Q: What does BEEF-vdW give for Bi8Co7Zr8 in F-43m?
A: The formation energy is -0.3 eV/atom.

Task: estimate the r2SCAN+rVV10 result for Ti6S7 in Pmm2.
Answer: formation energy -1.6 eV/atom